Computed values

| formula | space group | case | functional | remark | formation energy [eV] |
|---|---|---|---|---|---|
| Sc3Rh2Ag | P4/mmm | neutral Rh vacancy, 24-atom cell, from the pure elements | vdW-DF3-opt2 | doubtful: it includes the strain energy of another functional's geometry | 2.60 |
| Mg3Zr | P4/mmm, no. 123 | neutral magnesium-on-zirconium antisite (Mg_Zr), 32-atom host supercell, Zr-rich regime | r2SCAN | - | 0.22 |
| Ge2I6Mg | P-1, no. 2 | neutral missing magnesium atom (v_Mg), 36-atom host supercell, chemical potentials taken from the elemental phases | LDA | doubtful: it includes the strain energy of another functional's geometry | 4.50 |
| L12 Pb3U | - | neutral missing uranium atom (v_U), 32-atom host supercell, U-rich regime | TM | not the ground state; doubtful: it includes the strain energy of another functional's geometry | -0.25 |
| C2N3Nb3Ta2 | P3m1, no. 156 | neutral carbon self-interstitial (C_i), 40-atom host supercell, chemical potentials taken from the elemental phases | PET-OMat-S (machine-learned potential) | - | 2.14 |
| AuCsI4O12 | C2, no. 5 | neutral missing iodine atom (v_I) (site 2 of 2), 36-atom host supercell, chemical potentials taken from the elemental phases | LDA | doubtful: it includes the strain energy of another functional's geometry | 3.72 |
| In2S | R-3m | neutral In vacancy (3-fold site), 24-atom cell, In-rich | vdW-DF3-opt1 | doubtful: it includes the strain energy of another functional's geometry | 0.15 |
| B4Fe7Ni | Amm2, no. 38 | neutral missing boron atom (v_B), 36-atom host supercell, chemical potentials taken from the elemental phases | PBEsol | - | 1.76 |
| C3Mo5W | Cm, no. 8 | neutral missing molybdenum atom (v_Mo) (site 4 of 5), 36-atom host supercell, chemical potentials taken from the elemental phases | PET-OMat-S (machine-learned potential) | - | 2.51 |
| O9Sr3Ta2Ti | P-3m1, no. 164 | neutral missing oxygen atom (v_O) (next to 1 Ta and 1 Ti), 30-atom host supercell, chemical potentials taken from the elemental phases | TM | doubtful: it includes the strain energy of another functional's geometry | 6.55 |
| AlGa2Te3 | C2/m, no. 12 | neutral missing tellurium atom (v_Te) (next to 3 Ga), 36-atom host supercell, chemical potentials taken from the elemental phases | HSE06+D3(BJ) | doubtful: it includes the strain energy of another functional's geometry | 3.00 |
| Bi3PS3 | P21/m, no. 11 | neutral missing phosphorus atom (v_P), 28-atom host supercell, chemical potentials taken from the elemental phases | r²SCAN-L | doubtful: it includes the strain energy of another functional's geometry | 1.34 |
| Hf2YZn6 | P6/mmm, no. 191 | neutral zinc-on-hafnium antisite (Zn_Hf), 27-atom host supercell, chemical potentials taken from the elemental phases | MACE-MPA-0 (machine-learned potential) | - | 1.01 |
| LaZr8 | I4/mmm | neutral He interstitial, 27-atom cell, Zr-rich | r²SCAN+SOC | doubtful: it includes the strain energy of another functional's geometry | 2.37 |
| In3Pt12Ti | P4/mmm, no. 123 | neutral missing indium atom (v_In) (site 2 of 2), 32-atom host supercell, chemical potentials taken from the elemental phases | OFR2 | doubtful: it includes the strain energy of another functional's geometry | 3.05 |
| Ni5Si3 | P63/mcm | neutral Ni vacancy (5-fold site), 32-atom cell, Ni-rich | optB88-vdW | doubtful: it includes the strain energy of another functional's geometry | 0.86 |